r²SCAN+rVV10 predicts that the reaction O-H* + MoO2Cl2 → O-MoO2Cl* + HCl on TiN(111) capped by 1 ML O in the next-layer N positions, with one in three O bearing H (slab cell with a surface area of 0.93 nm²) has a length of the new Mo-O bond in the product of 1.91 Å. r²SCAN+rVV10 predicts that the reaction O-H* + MoO2Cl2 → O-MoO2Cl* + HCl (first ligand exchange) on Si(100)-(2×1), with one OH and one H on each dimer, and every OH on the same side of the row (1.18 nm² cell) has a length of the new Mo-O bond in the product of 1.86 Å. r²SCAN+rVV10 gives the reaction MoF6 → MoF5* + F* (opening one of the surface's Si-O bonds) on methylated a-SiO₂ (SiOCH model) with 2.8 Si-CH₃ and 1.4 OH per nm² (slab cell with a surface area of 1.45 nm²) (remark: one patch of a glass that a learned potential made; the slab may have a lower form) a length of the new Mo-O bond in the product of 1.85 Å and a length of the new F-Si bond in the product of 1.59 Å. r²SCAN+rVV10 gives the reaction MoOF4 → MoOF3* + F* on Cu₂O(100) with bridging OH at an areal density of 5.6/nm², standing in for copper's native oxide (slab cell with a surface area of 1.43 nm²) a length of the new Mo-O bond in the product of 2.07 Å and a length of the new F-Cu bond in the product of 2.16 Å. r²SCAN+rVV10 gives the reaction MoF6 → MoF5* + F* on clean amorphous Al₂O₃ (slab cell with a surface area of 1.11 nm²) (remark: one patch of a glass that a learned potential made) a length of the new Mo-O bond in the product of 1.80 Å and a length of the new F-Al bond in the product of 1.65 Å. r²SCAN+rVV10 gives the reaction O-H* + MoO2Cl2 → O-MoO2Cl* + HCl (first ligand exchange) on hydroxylated wurtzite ZnO(0001), with 5.6 bridging OH per nm² (1.08 nm² cell) (remark: the polar slab has an unscreened field) a length of the new Mo-O bond in the product of 1.75 Å. r²SCAN+rVV10 gives the reaction O-H* + MoO2Cl2 → O-MoO2Cl* + HCl (first ligand exchange) on OH/H-terminated GaAs(110), with one OH per surface Ga and one H per surface As (lateral cell area of 1.35 nm²) a length of the new Mo-O bond in the product of 1.84 Å. r²SCAN+rVV10 gives the reaction MoO2Cl2 → MoO2Cl* + Cl* (dissociative adsorption) on pristine amorphous InGaZnO₄ (lateral cell size 1.16 nm²) (remark: one patch of a glass that a learned potential made) a length of the new Mo-O bond in the product of 2.16 Å and a length of the new Cl-Zn bond in the product of 2.33 Å. r²SCAN+rVV10 gives the reaction O-H* + MoCp2H2 → O-MoH2(C5H5)* + CpH (MoCp2H2 = bis(cyclopentadienyl)dihydridomolybdenum) on non-crystalline TiO₂ with 4.1 surface OH groups per square nanometer (slab cell with a surface area of 1.46 nm²) (remark: one patch of a glass that a learned potential made) a length of the new Mo-O bond in the product of 1.95 Å. r²SCAN+rVV10 gives the reaction Mo(CO)6 → Mo(CO)5* + CO (neutral ligand's displacement) on m-HfO₂(1̄11) surface with mixed hydroxylation, 2.3 bridging and 2.3 terminal OH per nm² (lateral cell area of 1.31 nm²) a length of the new Mo-O bond in the product of 2.35 Å.